Simulation summary

Crystal; System; Functional; Remark; Result
a-InGaO (In:Ga = 2:1); O atom (of those within 4 Å) whose 1s level changes most at an O vacancy holding two H (charge 0); HSE06 on r2SCAN geometries; "such values missed their lab check; a learned potential made the glass; some sites aren't minima in HSE06; some sites include a lasting rearrangement of the glass"; "site-averaged magnitude of C_Q for ¹⁷O (8 sites) 3.70 MHz; ¹⁷O C_Q magnitude (min of 8 sites) 1.67 MHz; ¹⁷O C_Q magnitude (max of 8 sites) 5.74 MHz; SD (1σ) of abs(C_Q) for ¹⁷O over 8 sites 1.52 MHz"
amorphous phase of In-Ga-Zn-O with 1:3:2 cation stoichiometry; hydroxyl's O at an O vacancy holding two H (charge +2); HSE06 on r2SCAN geometries; "such values missed their lab check; a learned potential made the glass; some sites include a lasting rearrangement of the glass"; "site-averaged magnitude of C_Q for ¹⁷O (8 sites) 6.40 MHz; ¹⁷O C_Q magnitude (min of 8 sites) 3.54 MHz; ¹⁷O C_Q magnitude (max of 8 sites) 7.89 MHz; SD (1σ) of abs(C_Q) for ¹⁷O over 8 sites 1.33 MHz"
a-InGaZnO₄ cooled at a rate of 3 × 10¹² K/s; O atom (of those within 4 Å) whose 1s level changes most at interstitial H (charge -1); DFT (r2SCAN); "such values missed their lab check; a learned potential made the glass; most sites include a lasting rearrangement of the glass; most sites probably have a lower form"; mean abs(C_Q) of ¹⁷O bonded to 1 In and 2 Ga (5 sites) 5.11 MHz